Relaxed structures from a DFT study of V on Si's site at the Si core of the 30° Shockley partial in SiC (F-43m)

They can include metastable forms and reference structures, such as a clean host or a free molecule. Learned potentials proposed many of the starting structures, and made any amorphous part.

The defect in the dipole's cell (C288Si287V, charge +1), relaxed in r2SCAN:
576
Lattice="16.4965 -15.1155 0.7512 15.6266 15.1155 -0.6638 0 0 12.3218" pbc="T T T"
C 9.607 7.228 -0.275
Si 20.339 5.348 -0.166
C 20.321 7.226 -0.171
Si 11.406 7.843 -0.191
Si 22.091 7.86 -0.226
C 11.426 9.745 -0.173
C 16.852 2.197 -0.055
Si 13.271 2.824 -0.092
Si 18.614 2.832 -0.08
C 13.222 4.71 -0.143
C 18.571 4.714 -0.124
Si 15.003 5.336 -0.122
C 14.986 7.224 -0.132
Si 16.768 7.85 -0.127
C 16.772 9.737 -0.102
Si 13.226 10.368 -0.106
Si 18.55 10.362 -0.121
C 18.57 12.247 -0.069
Si 11.667 0.299 0.041
C 13.277 12.263 -0.029
Si 15.082 12.9 -0.014
C 9.974 -0.363 0.115
Si 9.988 -2.253 0.23
Si 20.623 -2.187 0.173
C 22.511 -5.339 0.314
C 24.266 -2.775 0.298
Si 8.252 -4.815 0.368
Si 24.304 -4.706 0.381
C 8.273 -2.995 0.362
C 6.462 -5.392 0.455
Si 4.708 -2.234 0.549
V 26.123 -2.156 0.658
C 4.737 -0.337 0.66
Si 3.051 0.32 0.746
C 31.687 -0.32 0.848
Si 29.941 0.327 0.902
C 3.238 2.211 0.916
C 26.332 -0.263 0.995
Si 5.059 2.82 0.976
Si 26.526 2.897 1.142
C 5.098 4.714 1.058
C 26.546 4.764 1.172
Si 6.903 5.316 1.189
Si 8.706 7.864 1.239
C 7.369 -0.502 1.26
C 8.785 2.145 1.317
C 24.754 2.343 1.255
C 10.524 4.702 1.327
Si 22.993 5.39 1.287
C 22.983 7.255 1.297
Si 10.565 2.808 1.384
Si 21.268 2.848 1.401
C 15.902 4.711 1.426
C 21.235 4.729 1.366
Si 12.313 5.331 1.38
Si 17.676 5.34 1.417
C 12.304 7.226 1.364
C 17.657 7.224 1.408
Si 14.094 7.85 1.406
Si 19.432 7.851 1.38
C 14.106 9.743 1.433
C 19.43 9.731 1.401
Si 15.896 10.369 1.449
C 23.086 -0.308 1.493
Si 19.596 0.322 1.55
C 14.179 2.195 1.472
C 19.515 2.205 1.465
Si 15.95 2.825 1.473
C 15.938 12.26 1.514
Si 17.726 12.895 1.5
C 12.524 -0.325 1.619
C 17.843 -0.317 1.582
Si 9.001 0.268 1.571
Si 14.278 0.31 1.582
Si 24.716 0.535 1.61
C 14.404 -12.898 1.697
Si 16.191 -12.268 1.675
C 16.232 -10.38 1.733
Si 18.019 -9.753 1.744
Si 16.218 -4.719 1.738
C 16.171 -2.834 1.687
Si 12.608 -2.21 1.706
Si 17.938 -2.202 1.682
Si 12.692 -9.734 1.782
C 12.69 -7.856 1.799
C 18.031 -7.863 1.765
Si 14.464 -7.23 1.767
Si 19.818 -7.239 1.8
C 14.445 -5.347 1.753
C 19.809 -5.346 1.779
Si 10.887 -4.734 1.817
Si 21.593 -4.715 1.828
C 10.854 -2.853 1.781
C 21.553 -2.824 1.759
Si 7.359 -2.304 1.842
Si 23.323 -2.152 1.786
C 23.414 -7.886 1.917
Si 9.135 -7.246 1.898
C 9.124 -5.38 1.911
C 25.216 -5.33 1.959
Si 5.576 -4.763 2.01
C 5.59 -2.892 2.039
Si 27.021 -4.744 2.098
Si 5.799 0.273 2.115
C 27.097 -2.825 2.206
Si 28.92 -2.2 2.274
C 2.192 -0.325 2.28
Si 0.449 0.319 2.331
C 29.036 -0.313 2.422
Si 27.318 0.355 2.543
C 5.989 2.154 2.506
C 27.385 2.239 2.658
Si 25.661 5.388 2.734
Si 7.817 2.743 2.781
Si 23.886 2.952 2.828
C 7.813 4.664 2.766
C 23.878 4.799 2.815
Si 9.606 5.318 2.84
C 9.607 7.229 2.806
C 22.163 2.226 2.942
C 13.219 4.708 2.938
Si 20.341 5.351 2.914
C 14.987 7.225 2.948
C 20.323 7.23 2.909
Si 11.402 7.852 2.888
Si 22.094 7.868 2.853
C 11.418 9.759 2.907
Si 22.214 0.337 3.046
C 11.482 2.184 2.966
C 16.855 2.198 3.024
Si 13.265 2.818 2.99
Si 18.616 2.833 2.999
C 18.573 4.716 2.956
Si 15.002 5.335 2.959
Si 16.769 7.851 2.953
C 16.777 9.741 2.979
Si 13.221 10.373 2.975
Si 18.56 10.367 2.959
C 18.602 12.259 3.011
C 15.19 -0.32 3.127
C 20.484 -0.31 3.118
Si 11.584 0.302 3.133
Si 16.942 0.313 3.108
C 13.27 12.266 3.055
Si 15.07 12.9 3.07
C 17.061 -12.902 3.204
Si 18.859 -12.273 3.215
C 13.51 -2.84 3.245
C 18.853 -2.832 3.247
Si 15.269 -2.205 3.215
C 9.79 -0.343 3.216
Si 13.538 -12.255 3.259
C 13.569 -10.371 3.307
C 18.906 -10.382 3.285
Si 20.702 -9.763 3.339
Si 15.35 -9.745 3.283
C 15.355 -7.859 3.303
Si 17.136 -7.233 3.302
C 11.785 -5.357 3.342
C 17.12 -5.346 3.287
Si 13.551 -4.722 3.294
Si 18.899 -4.719 3.303
Si 9.943 -2.219 3.315
Si 20.624 -2.193 3.264
C 10.032 -7.866 3.411
C 20.721 -7.864 3.354
Si 11.802 -7.233 3.351
Si 22.515 -7.241 3.43
C 22.522 -5.327 3.395
C 24.335 -2.744 3.403
C 6.455 -5.374 3.535
Si 8.217 -4.735 3.454
Si 24.316 -4.68 3.466
C 8.179 -2.818 3.454
Si 4.77 -2.243 3.626
Si 26.175 -2.169 3.746
C 4.949 -0.349 3.716
Si 3.15 0.304 3.809
C 31.66 -0.32 3.934
Si 29.918 0.326 3.998
Si 24.774 0.53 3.978
C 3.262 2.199 3.99
Si 5.075 2.81 4.049
C 26.423 -0.311 4.058
C 5.104 4.709 4.131
Si 26.538 2.912 4.232
C 24.782 2.343 4.343
C 26.55 4.775 4.255
Si 6.906 5.317 4.266
Si 8.706 7.871 4.319
C 8.75 2.127 4.417
C 10.517 4.693 4.41
C 21.233 4.73 4.446
Si 22.991 5.393 4.375
C 12.301 7.226 4.442
C 22.982 7.257 4.376
C 14.182 2.195 4.549
C 19.511 2.206 4.545
Si 10.551 2.795 4.471
Si 21.264 2.85 4.486
C 15.903 4.711 4.506
Si 12.309 5.329 4.46
Si 17.677 5.339 4.496
C 17.657 7.223 4.489
Si 14.092 7.85 4.485
Si 19.431 7.849 4.461
C 14.105 9.742 4.512
C 19.428 9.728 4.485
Si 15.895 10.369 4.528
C 23.197 -0.271 4.597
Si 14.282 0.309 4.643
Si 19.584 0.322 4.64
Si 15.951 2.826 4.551
C 15.938 12.26 4.589
Si 17.727 12.896 4.572
C 12.531 -0.328 4.666
C 17.835 -0.317 4.667
C 14.398 -12.898 4.78
Si 16.185 -12.266 4.757
C 16.23 -10.378 4.814
Si 18.018 -9.749 4.825
C 18.032 -7.859 4.846
Si 14.466 -7.228 4.849
C 14.445 -5.346 4.836
Si 16.218 -4.718 4.82
C 10.855 -2.858 4.836
C 16.17 -2.833 4.77
C 21.574 -2.808 4.839
Si 12.608 -2.212 4.773
Si 17.936 -2.202 4.765
Si 8.928 0.261 4.823
Si 12.695 -9.729 4.865
C 12.692 -7.852 4.882
Si 19.82 -7.235 4.881
C 19.815 -5.34 4.86
Si 10.888 -4.737 4.884
Si 21.602 -4.705 4.908
Si 23.358 -2.139 4.871
C 23.416 -7.885 4.996
Si 9.135 -7.248 4.96
C 9.125 -5.383 4.956
C 25.218 -5.328 5.041
Si 5.573 -4.769 5.103
Si 7.337 -2.297 5.104
Si 27.022 -4.727 5.196
C 5.577 -2.901 5.152
C 27.063 -2.832 5.284
C 2.204 -0.323 5.324
Si 28.883 -2.205 5.357
Si 0.456 0.318 5.388
Si 5.722 0.291 5.369
C 29.009 -0.312 5.523
Si 27.258 0.343 5.618
C 5.957 2.178 5.605
C 7.341 -0.49 5.683
C 27.379 2.233 5.738
C 7.807 4.673 5.848
Si 25.655 5.392 5.816
Si 7.797 2.758 5.872
Si 23.892 2.91 5.898
C 23.88 4.779 5.892
Si 9.604 5.32 5.921
C 9.607 7.23 5.886
Si 22.091 7.86 5.934
C 11.499 2.186 6.044
C 22.159 2.227 6.016
C 13.222 4.712 6.017
C 18.571 4.715 6.037
Si 15.003 5.337 6.039
Si 20.339 5.348 5.995
C 14.985 7.225 6.029
C 20.321 7.226 5.99
Si 11.403 7.852 5.97
Si 16.767 7.85 6.034
C 11.422 9.75 5.99
Si 18.549 10.362 6.04
Si 22.252 0.348 6.105
C 16.852 2.198 6.105
Si 13.271 2.825 6.068
Si 18.614 2.832 6.081
C 16.771 9.737 6.059
Si 13.22 10.371 6.055
C 18.57 12.247 6.093
C 13.267 12.263 6.13
Si 15.071 12.9 6.147
C 15.173 -0.319 6.21
C 20.501 -0.303 6.18
Si 11.667 0.3 6.201
Si 16.932 0.312 6.19
C 17.065 -12.903 6.279
Si 13.531 -12.26 6.342
Si 18.863 -12.275 6.289
C 13.499 -2.835 6.326
C 18.855 -2.829 6.325
Si 15.262 -2.204 6.296
Si 20.627 -2.186 6.335
C 9.974 -0.363 6.276
C 13.568 -10.374 6.388
C 18.908 -10.383 6.36
Si 20.704 -9.767 6.416
Si 15.348 -9.746 6.365
C 15.356 -7.86 6.384
C 20.722 -7.868 6.434
Si 11.797 -7.229 6.433
Si 17.136 -7.233 6.383
C 11.776 -5.35 6.424
C 17.121 -5.345 6.368
Si 13.546 -4.719 6.375
Si 18.901 -4.717 6.382
Si 9.988 -2.252 6.391
C 10.023 -7.852 6.493
Si 22.514 -7.243 6.509
C 22.519 -5.332 6.476
Si 8.253 -4.815 6.529
Si 24.311 -4.683 6.545
C 8.273 -2.995 6.523
C 24.321 -2.759 6.49
C 6.463 -5.392 6.615
Si 4.708 -2.234 6.711
Si 26.144 -2.171 6.815
C 4.737 -0.337 6.821
Si 3.051 0.319 6.907
C 31.686 -0.32 7.008
C 26.304 -0.286 7.12
Si 29.935 0.321 7.062
C 3.238 2.211 7.077
Si 5.059 2.82 7.136
C 5.098 4.714 7.219
Si 26.523 2.899 7.303
C 26.545 4.767 7.333
Si 6.903 5.317 7.35
C 7.369 -0.502 7.421
C 24.752 2.348 7.419
Si 22.993 5.39 7.449
Si 8.706 7.869 7.399
C 8.785 2.145 7.478
Si 10.565 2.808 7.544
C 10.524 4.701 7.488
C 21.235 4.729 7.526
Si 12.313 5.331 7.54
C 12.304 7.225 7.523
C 22.983 7.256 7.458
Si 19.432 7.85 7.541
C 14.179 2.196 7.632
C 19.514 2.206 7.625
Si 15.95 2.826 7.633
Si 21.268 2.849 7.562
C 15.902 4.711 7.587
Si 17.676 5.34 7.577
C 17.657 7.224 7.569
Si 14.093 7.85 7.566
C 14.104 9.743 7.595
C 19.43 9.731 7.562
Si 15.893 10.369 7.61
C 17.842 -0.317 7.742
C 23.087 -0.307 7.65
Si 9.001 0.268 7.732
Si 14.278 0.31 7.743
Si 19.595 0.322 7.709
C 15.933 12.26 7.674
Si 17.723 12.895 7.66
Si 16.188 -12.269 7.836
C 16.17 -2.834 7.847
Si 17.936 -2.202 7.841
C 12.524 -0.325 7.78
Si 24.726 0.531 7.753
C 14.403 -12.901 7.858
C 16.231 -10.381 7.894
Si 18.018 -9.754 7.905
Si 12.691 -9.734 7.943
C 18.031 -7.863 7.926
Si 14.464 -7.23 7.927
C 14.445 -5.347 7.914
C 19.809 -5.346 7.94
Si 16.217 -4.719 7.898
C 10.854 -2.853 7.942
C 21.552 -2.822 7.919
Si 12.608 -2.21 7.867
Si 23.324 -2.156 7.935
C 12.69 -7.855 7.96
Si 19.818 -7.239 7.96
Si 10.887 -4.734 7.978
Si 21.593 -4.713 7.986
Si 7.36 -2.304 8.003
C 23.414 -7.886 8.079
Si 9.135 -7.246 8.06
C 9.124 -5.379 8.072
C 25.218 -5.331 8.122
Si 5.576 -4.764 8.171
C 5.59 -2.892 8.2
Si 27.022 -4.731 8.269
Si 5.799 0.273 8.276
C 27.063 -2.835 8.353
Si 28.885 -2.214 8.428
C 2.192 -0.326 8.44
Si 0.448 0.317 8.49
C 29.031 -0.321 8.58
Si 27.3 0.327 8.666
C 5.989 2.153 8.667
C 27.378 2.224 8.811
Si 7.816 2.742 8.941
C 7.812 4.663 8.927
Si 25.66 5.387 8.896
Si 23.887 2.951 8.986
C 23.876 4.8 8.978
Si 9.606 5.316 9
C 9.607 7.226 8.966
Si 11.403 7.845 9.05
Si 22.094 7.868 9.014
C 11.482 2.183 9.127
C 22.162 2.226 9.102
C 13.219 4.707 9.098
C 18.573 4.716 9.117
Si 15.002 5.335 9.12
Si 20.341 5.351 9.075
C 14.986 7.224 9.109
C 20.323 7.23 9.07
Si 16.769 7.851 9.114
C 11.42 9.747 9.07
C 16.777 9.74 9.139
Si 13.218 10.368 9.137
Si 18.56 10.367 9.12
Si 22.215 0.337 9.197
C 16.855 2.198 9.185
Si 13.265 2.818 9.151
Si 18.616 2.833 9.16
C 13.257 12.263 9.214
C 18.601 12.258 9.17
Si 15.064 12.9 9.229
C 15.19 -0.32 9.288
C 20.482 -0.309 9.277
Si 11.584 0.301 9.294
Si 16.942 0.313 9.269
C 17.061 -12.903 9.365
Si 13.531 -12.262 9.416
Si 18.858 -12.274 9.375
C 18.905 -10.383 9.446
Si 15.347 -9.747 9.443
C 17.118 -5.347 9.448
C 13.51 -2.84 9.406
C 18.847 -2.832 9.405
Si 15.269 -2.205 9.376
Si 20.615 -2.193 9.415
C 9.79 -0.343 9.377
C 13.567 -10.375 9.467
Si 20.701 -9.764 9.5
C 15.354 -7.861 9.464
C 20.72 -7.865 9.515
Si 11.802 -7.234 9.512
Si 17.134 -7.234 9.463
C 11.785 -5.357 9.503
Si 13.551 -4.722 9.455
Si 18.897 -4.72 9.462
Si 9.944 -2.22 9.476
C 10.032 -7.866 9.573
Si 22.513 -7.242 9.59
C 22.519 -5.33 9.556
Si 8.217 -4.735 9.615
Si 24.311 -4.683 9.62
C 8.179 -2.818 9.615
C 24.322 -2.75 9.565
C 6.455 -5.374 9.697
Si 4.77 -2.243 9.786
Si 26.157 -2.181 9.879
C 4.948 -0.349 9.877
Si 3.15 0.304 9.969
C 31.659 -0.322 10.093
Si 29.918 0.323 10.145
Si 24.769 0.529 10.116
C 26.419 -0.32 10.213
C 3.261 2.198 10.15
Si 5.074 2.808 10.209
C 5.104 4.708 10.292
Si 26.535 2.902 10.384
C 26.551 4.769 10.416
Si 6.905 5.314 10.426
C 24.78 2.341 10.504
Si 22.991 5.393 10.536
C 22.982 7.257 10.538
Si 8.705 7.862 10.478
C 8.75 2.126 10.577
Si 10.551 2.793 10.632
Si 21.264 2.849 10.645
C 10.517 4.692 10.571
C 21.233 4.73 10.607
Si 12.31 5.325 10.622
C 12.302 7.22 10.603
C 17.657 7.223 10.649
Si 14.093 7.847 10.646
Si 19.431 7.849 10.622
C 19.428 9.728 10.646
C 14.182 2.195 10.71
C 19.511 2.206 10.706
Si 15.951 2.825 10.712
C 15.903 4.711 10.667
Si 17.677 5.339 10.657
C 14.106 9.741 10.673
Si 15.896 10.368 10.688
C 15.938 12.26 10.747
Si 17.728 12.896 10.731
C 12.531 -0.328 10.828
C 17.835 -0.318 10.828
C 23.191 -0.271 10.754
Si 14.282 0.309 10.805
Si 19.584 0.322 10.799
C 14.396 -12.9 10.938
Si 16.184 -12.268 10.916
C 16.169 -2.834 10.931
Si 12.608 -2.213 10.934
Si 17.934 -2.202 10.925
C 16.229 -10.379 10.974
Si 18.016 -9.751 10.985
Si 12.694 -9.732 11.024
C 12.691 -7.855 11.043
C 18.03 -7.861 11.007
Si 14.465 -7.23 11.009
Si 19.818 -7.237 11.041
C 14.445 -5.347 10.997
C 19.811 -5.343 11.021
Si 10.888 -4.737 11.045
Si 16.217 -4.719 10.981
C 10.855 -2.858 10.997
C 21.554 -2.811 10.992
Si 23.324 -2.137 11.003
Si 8.928 0.26 10.984
Si 9.135 -7.249 11.121
C 9.125 -5.383 11.117
Si 21.595 -4.708 11.064
C 23.414 -7.889 11.157
C 25.215 -5.335 11.2
Si 5.573 -4.769 11.263
C 5.577 -2.901 11.313
Si 7.337 -2.297 11.265
Si 27.02 -4.76 11.354
C 27.07 -2.848 11.435
Si 28.903 -2.199 11.526
C 2.204 -0.323 11.485
Si 0.456 0.318 11.546
Si 5.722 0.29 11.53
C 29.02 -0.313 11.682
C 7.34 -0.49 11.844
Si 27.277 0.332 11.751
C 5.956 2.178 11.765
C 27.377 2.223 11.898
Si 7.797 2.757 12.033
C 7.807 4.672 12.009
Si 25.656 5.389 11.975
Si 23.892 2.909 12.054
C 23.88 4.778 12.053
Si 9.604 5.317 12.082
C 11.499 2.185 12.205
C 22.16 2.227 12.178
C 20.502 -0.304 12.343
Si 22.251 0.349 12.262
C 17.064 -12.903 12.439
Si 18.863 -12.275 12.45
C 15.173 -0.319 12.371
Si 16.933 0.312 12.352
Si 13.533 -12.264 12.501
C 13.567 -10.377 12.549
C 18.907 -10.384 12.52
Si 15.348 -9.748 12.525
C 15.355 -7.861 12.545
Si 17.135 -7.234 12.544
C 17.12 -5.346 12.529
Si 13.546 -4.72 12.536
Si 18.899 -4.718 12.544
C 13.499 -2.836 12.488
C 18.854 -2.83 12.486
Si 15.262 -2.204 12.457
Si 20.703 -9.77 12.576
C 20.719 -7.87 12.594
Si 11.797 -7.23 12.593
C 11.776 -5.351 12.585
C 10.023 -7.854 12.654
Si 22.512 -7.25 12.67
